With r²SCAN, we obtain for Sn2Te5 (C2/m) an electronic part of the relative permittivity at the r²SCAN level of 18.09.
Calculations on double perovskite TaScSr$_{2}$O$_{6}$ (P2$_{1}$/c, no. 14) with HSE06 yield a lattice thermal conductivity along the a axis at 300 K from the Boltzmann transport equation with HSE06 of 3.33 W/m-K, a lattice contribution to the thermal conductivity along b at 300 K (Boltzmann transport, HSE06 hybrid functional) of 3.60 W/m-K, a phonon thermal conductivity along c at 300 K from Boltzmann transport calculations with the HSE06 hybrid functional of 3.41 W/m-K, a phonon mean-free-path at a normalised accumulated thermal conductivity of 0.5 at 300 K (Peierls–Boltzmann equation, HSE06) of 20.9 nm, a HSE06-BTE average κ$_{lat}$ at 300 K with no isotope scattering of 3.47 W/m-K and a τ$_{4ph}$⁻¹/τ$_{tot}$⁻¹ for heat-carrying phonons at T = 300 K (HSE06, Boltzmann equation) of 11.0 %.
Calculations on SrP$_{8}$ (P$\bar{1}$, no. 2) with r²SCAN yield a computed E$_{g}$ of 0.93 eV.
With r²SCAN, we obtain for A-type thulium monosilicate a formation energy from the elements of -3.71 eV/atom.
Calculations on Mg2AsN3 (Cmc21) with HSE06 yield a computed E$_{g}$ of 4.16 eV.
With r²SCAN, we obtain for an InAsTe$_{3}$(102) slab (P2$_{1}$/m, no. 11) a surface energy σ of 0.04 J/m^2.
With HSE06, we obtain for Al$_{2}$HgTe$_{4}$ (I$\bar{4}$, no. 82) a computed smallest direct gap of 1.92 eV.
With r²SCAN, we obtain for InHg$_{3}$Li$_{6}$ (P2$_{1}$/m, no. 11) a formation energy from the elements of -0.35 eV/atom.